DFT results

Within OFR2, GaIn3SbP2As in Cm (remark: doubtful: it includes the strain energy of another functional's geometry) is found to have an energy of mixing from GaIn3P3As and GaIn3Sb3As in the Pm structure of 28.26 meV/atom.